Simulation summary

crystal; space group; case; functional; remark; result
W2Mo2Ni; P1; -1.5% biaxial strain in the (001) plane; EAM (force field); -; mean atomic volume 14.9 Å^3/atom
SnCd2Pb2Se5; P-1; -; DFT-r2SCAN; -; mean atomic volume 26.4 Å^3/atom
Pb5SrSe6; C2/m; -; PET-OMat-S (machine-learned potential); -; mean atomic volume 30.3 Å^3/atom
Cd5ZnS2Te4; Cm; +3% biaxial strain in the (001) plane; DFT-HSE06; doubtful: two programs disagree under PBEsol; energy difference ΔE with respect to the unstrained lattice 13.62 meV atom⁻¹
NbW2S6; Cm; -; DFT-HSE06; doubtful: it includes the strain energy of another functional's geometry; formation energy per atom -0.97 eV atom⁻¹
ZnGaSnAs3; Imm2; -; optB86b-vdW; -; calculated Eg 0.00 eV
Au2SrO2; I4_1/amd; -; DFT-r2SCAN; -; hole eff. mass (directional harmonic avg.) 0.363 m_e
Au2Cu3; I4/mmm; -; BEEF-vdW; -; mean atomic volume 14.9 Å^3/atom
TaAlMg2O6; R3; cell parameters taken from Mg2ScTaO6; DFT-PBEsol; -; compression modulus 124 GPa
La4Ga3FeO12; P-1; -; DFT (LDA); -; largest single-site spin moment (m_max) 4.064 μ_B
ordered W0.75Mo0.25O3; I4mm; uniaxial strain ∥ [100]: -2.4%; DFT-r2SCAN; -; "unit-cell parameter c 8.099 angstrom; theoretical density 6.273 g cm⁻³; average nearest-neighbor distance 1.807 angstrom; d_min(Mo–first shell) 1.714 angstrom; maximum first-shell bond length around molybdenum 1.900 angstrom; mean strain normal to the load axis 0.684 %"
SnGa2I6; R3; -; SevenNet-0+D3(BJ) (machine-learned potential); -; "modulus of rigidity (Hill average) 5.64 GPa; Hill-averaged Young's modulus 14.98 GPa; elastic tensor component C11 25.89 GPa; elastic tensor component C12 10.89 GPa; elastic tensor component C13 9.45 GPa; elastic tensor component C33 19.78 GPa"
NiPd4Fe4; I4/mmm; -; mBEEF; -; "DOS within ~0.2 eV of EF 0.826 states/eV per atom; spin polarization near EF -69.35 %; largest single-site spin moment (m_max) 3.111 μ_B"
NbBaO3; Pm-3m; under an applied pressure of 12 GPa; BLYP; -; DOS within ~0.2 eV of EF 0.234 states/eV per atom
AgNaC2N2; R-3m; -; DFT-r2SCAN; -; electron effective mass m* 0.58 m_e
Ga2Gd; P6/mmm; uniaxial strain ∥ [1-100]: +1%; DFT-r2SCAN; -; net magnetic moment μ 2.43 μ_B/atom
2H-CuYO2; P6_3/mmc; -; DFT-PBEsol; -; median optical transition energy 6.098 eV
Ba2MnZn2As2O2; I4/mmm; spins alternating (101) planes; WC; -; "DOS within ~0.4 eV of EF 0.155 states/eV per atom; largest single-site spin moment (m_max) 4.162 μ_B"
VTiZr2S8; P-3m1; -; BEEF-vdW; -; mean atomic volume 22.5 Å^3/atom
HfCoGa2; Cmcm; -; DFT-PBEsol; -; compression modulus 157 GPa
ZnAu6La2; P-3m1; -; PET-MAD-S 1.6 (machine-learned potential); without LO-TO splitting; top zone-centre optical mode 186 cm⁻¹
ordered Hf0.2Ti0.8Se2; P-3m1; cell parameters taken from HfSn4Se10; r²SCAN+rVV10; -; "average nearest-neighbor distance 2.632 angstrom; average nearest-neighbor distance at the 6-coordinate Ti site 2.619 angstrom"
InAgSr; P-62m; -; PET-MAD-S 1.6 (machine-learned potential); -; mean atomic volume 27.2 Å^3/atom
BiPbIn; Cm; -; DFT-r2SCAN; -; "DOS within ~0.2 eV of EF 0.486 states/eV per atom; modulus of rigidity (Hill average) 13.81 GPa; Hill-averaged Young's modulus 37.13 GPa; Poisson's ratio (Hill) 0.345; longitudinal sound velocity vl (polycrystalline) 2.478 km s⁻¹; polycrystalline shear wave velocity 1.207 km s⁻¹"